Compound, Symmetry, Method, Result
B2 Ca2 Fe1 Ru1, P-4m2, r2SCAN+rVV10, fractional change in magnetic moment per fractional change in volume -0.98; B 41.8 GPa
Cu4 Mn1 Zn1, P4/mmm, DFT-r2SCAN, Cu–Cu nearest-neighbor distance 2.50 Å; Cu–Zn nearest-neighbor distance 2.53 Å; Mn–Cu nearest-neighbor distance 2.56 Å
Ag3SbI2F6, C2/m, DFT-r2SCAN, per-atom electron population of the occupied I(5p) states 5.3; occupied I 5p band center relative to the valence band maximum -2.17 eV; per-atom electron population of the occupied F(2p) states 5.6; occupied F 2p band center relative to the valence band maximum -4.89 eV
TaCr, P63/mmc, DFT-r2SCAN, Drude plasma energy ħΩ_p 3.12 eV; rms Fermi velocity ⟨v_F²⟩^(1/2) 3.03 ×10⁵ m/s; ρ0λ product 16.5 ×10⁻¹⁶ Ω m²; minimum unscreened plasma frequency 2.58 eV; plasma frequency along the direction where it is highest 3.35 eV; product of resistivity and electron mean free path along the most favourable axis 14.5 ×10⁻¹⁶ Ω m²
Ag3 Ca2 Ga1 Ge4, P-4m2, DFT-r2SCAN, interband ε2 at 0.5 eV 40; interband ε2 at 0.75 eV 27; interband ε2 at 1 eV 20; interband ε2 at 1.25 eV 16; interband ε2 at 1.5 eV 15; interband ε2 at 2 eV 18
Au3 Ge1 Sc4, R-3m, DFT-r2SCAN, ⟨V_Bader⟩(Sc) 11.3 Å³; ⟨V_Bader⟩(Au) 27.2 Å³; ⟨V_Bader⟩(Ge) 28.2 Å³
Rh4 Si1 Sn1 Zn2, P4/mmm, DFT-r2SCAN, interband ε2 at 3 eV 11; interband ε2 at 5 eV 6.0
Cs2 F6 Po1, P-3m1, DFT-r2SCAN, per-atom electron population of the occupied Cs(5p) states 6.0; occupied Cs 5p band center relative to the valence band maximum -5.53 eV; per-atom electron population of the occupied Po(6p) states 1.3; occupied Po 6p band center relative to the valence band maximum -4.46 eV; per-atom electron population of the occupied F(2p) states 5.7; occupied F 2p band center relative to the valence band maximum -2.46 eV
Sc4GaAsSe2, P2/m, DFT-r2SCAN, L* 68; a* value 2; CIELAB b* 3; C* (CIELAB color) 4
K6CdBr8, Fm-3m, r2SCAN+rVV10, energy above the convex hull 18 meV atom⁻¹; E_coh 3.03 eV/atom; crystallographic density Dx 3.02 g/cm³
Ca2 I1 Ni1 O6, P21/c, r2SCAN+U, ⟨V_Bader⟩(Ca) 11.5 Å³; ⟨V_Bader⟩(Ni) 8.9 Å³; ⟨V_Bader⟩(I) 10.5 Å³; ⟨V_Bader⟩(O) 12.9 Å³
Ag1 In1 S3 Ti1, Cmcm, DFT-r2SCAN, Ti–S nearest-neighbor distance 2.43 Å; Ag–S nearest-neighbor distance 2.48 Å; In–S nearest-neighbor distance 2.61 Å
Ta1 Zn2, Fd-3m, DFT-r2SCAN, ⟨V_Bader⟩(Ta) 17.1 Å³; ⟨V_Bader⟩(Zn) 13.2 Å³
Rb2PtC2, P-3m1, DFT-r2SCAN, formation enthalpy -0.16 eV/atom
TiNiIrGa, I-4m2, DFT-r2SCAN, formation enthalpy -0.72 eV/atom
Sr3Ir4Ge4, Immm, DFT-r2SCAN, small-sphere absorption in water over the 400–700 nm range 19 μm²/μm³; small-sphere absorption in water over the 700–1350 nm range 5.3 μm²/μm³
Cu6FeGeS8, F-43m, DFT-HSE06, calculated band gap in one spin channel 1.90 eV
S4 Sn3 Sr1, Pm, r2SCAN+rVV10, electron effective mass m* 0.33 mₑ
Ba1 Ir1 O6 Pd1, P312, DFT-r2SCAN, electron DOS effective mass 14 mₑ; Nc at 300 K 1.4e+21 cm⁻³; energy difference from the first conduction band to the next with the same spin 0.28 eV; hole effective mass 5.2 mₑ; DOS effective mass m*_DOS (holes) 9.1 mₑ; effective density of states at the valence band edge at 300 K 6.9e+20 cm⁻³
Nb2 O6 Sr1, Pbam, r2SCAN + SOC, SOC-induced valence-band spin splitting 0.00 meV; k-linear spin-splitting coefficient of the valence band 0.00 eV Å; spin-splitting energy ΔE (CB) 0.00 meV; CB spin-splitting coefficient α 0.00 eV Å
F6 Np1 Rb2, Cmcm, DFT-HSE06, calculated band gap Eg 3.97 eV
Al2 Cr1 Cu4 Ti1, P4/mmm, DFT-r2SCAN, electric field gradient asymmetry η at the copper nucleus 0.68; modulus of the copper nuclear quadrupole coupling e²Qq/h 2.91 MHz; highest ν_NQR(Cu) 1.56 MHz
F10 Hg4 Pb1, I4/m, DFT-r2SCAN, cell volume per atom 14.8 Å^3/atom
BaZnGa2Ge, Imm2, DFT-r2SCAN, electric field gradient (EFG) Vzz at barium nuclei 4.95 ×10²¹ V/m²; electric field gradient asymmetry η at the barium nucleus 0.17; modulus of the barium nuclear quadrupole coupling e²Qq/h 28.2 MHz; highest ν_NQR(Ba) 14.2 MHz; electric field gradient (EFG) Vzz at zinc nuclei -2.74 ×10²¹ V/m²; electric field gradient asymmetry η at the zinc nucleus 0.55